Simulation summary

We ran DD-PBE0 on HSE06 geometries on a complex of Ca at the Al position and La at the Al position in sapphire (aluminium oxide) (charge 0, spin 1/2, about C1 symmetry, nucleus: Al with 6 O at 1.86 to 1.99 Å, 1.86 Å from the atom with the most spin) (remark: the isotropic part lacks core polarization) and found that its isotropic component of the aluminum-27 hyperfine interaction is -12.4 MHz and its ²⁷Al anisotropic hyperfine constant b (A∥ = a + 2b) is 0.70 MHz.

When a complex of Y at the Al position and an Al monovacancy in 2H-aluminum nitride (charge -2, spin 1/2, about Cs symmetry, nucleus: Al with 4 N at 1.86 to 1.92 Å, 1.86 Å from the atom with the most spin, mean of 2 alike) is calculated with DD-PBE0 on HSE06 geometries (remark: the isotropic part lacks core polarization), the isotropic component of the aluminum-27 hyperfine interaction is -28.1 MHz and the ²⁷Al anisotropic hyperfine constant b (A∥ = a + 2b) is 0.86 MHz.